film of LiCl(100) on Ag₂BaS₂(0001); r2SCAN+rVV10; interface separation energy: 0.457 J/m²; shortest distance across the interface: 2.73 Å; interfacial dipole shift: -0.451 eV
F-43m InP(110) on Fd-3m ZnGa2O4(110); r2SCAN+rVV10 with HSE06 band edges; band offset VBM(film) − VBM(substrate): 2.44 eV; band offset CBM(film) − CBM(substrate): -0.598 eV
NaNd3Pt8 (R3m); r2SCAN; ΔHf: -1.0 eV/atom
film of SrHfO₃(010) on tetragonal PbTiO₃(100); r2SCAN+rVV10; interface separation energy: 3.05 J/m²; shortest distance across the interface: 1.92 Å; interfacial dipole shift: -2.32 eV
film of PdCoO₂(011̄2) on cubic ZnS(110), fit 3; r2SCAN+rVV10 (remark: this method failed a lab check: work of separation); interface separation energy: 0.684 J/m²
P63/mmc WSe2(0001) on P63/mmc CuScO2(10-10); r2SCAN+rVV10 with HSE06 band edges; band offset VBM(film) − VBM(substrate): 0.631 eV; band offset CBM(film) − CBM(substrate): -1.61 eV
Sc(0001) bonded to SrF₂(111); r2SCAN+rVV10; interfacial separation: 2.04 Å
Cu(111)/GaP(111)B interface; r2SCAN+rVV10 with HSE06 band edges (remark: this method failed a lab check: a barrier's change between two metals on one substrate); Ec − EF at the interface: 1.33 eV; EF − Ev at the interface: 0.884 eV; vs experiment: Cu on GaP: Schottky barrier for electrons 1.2 eV (300 K, n-type)
NaHF₂(112̄0)/SrNiF₆(112̄0) interface; r2SCAN+rVV10 with HSE06 band edges; band offset VBM(film) − VBM(substrate): 0.602 eV; band offset CBM(film) − CBM(substrate): 6.18 eV
SrCl₂(111)/tetragonal HfO₂(001) interface; r2SCAN+rVV10 with HSE06 band edges; band offset VBM(film) − VBM(substrate): 0.590 eV; band offset CBM(film) − CBM(substrate): 0.933 eV
BaF₂(111)/CeO₂(111) interface; r2SCAN+rVV10 with HSE06 band edges; band offset VBM(film) − VBM(substrate): -2.43 eV; band offset CBM(film) − CBM(substrate): 2.93 eV
PbS(100)/InAs(100) interface; r2SCAN+rVV10 with HSE06 band edges; band offset VBM(film) − VBM(substrate): -0.254 eV; band offset CBM(film) − CBM(substrate): -0.102 eV
film of Pt₂Ge(101̄0) on BaAgP(101̄0); r2SCAN+rVV10; shortest distance across the interface: 2.29 Å; interfacial dipole shift: 1.39 eV
P63mc ZnO(10-10) on R-3 CaSnO3(01-12); r2SCAN+rVV10; interface separation energy: 1.33 J/m²; shortest distance across the interface: 2.02 Å; interfacial dipole shift: 1.35 eV
Rh/Si(001) Schottky contact; r2SCAN with HSE06 band edges; Ec − EF at the interface: 0.579 eV; EF − Ev at the interface: 0.540 eV; vs experiment: Rh on Si: Schottky barrier for electrons 0.73 eV (lightly doped n-type, diode saturation current)
In0.125Ga0.875As0.6875P0.3125/Al0.25Ga0.75As on GaAs(001); HSE06 + spin-orbit coupling; band offset CBM(second layer) − CBM(first layer): 0.149 eV; band offset VBM(first layer) − VBM(second layer): 0.0349 eV; calculated bandgap of the first layer: 1.44 eV; calculated bandgap of the second layer: 1.62 eV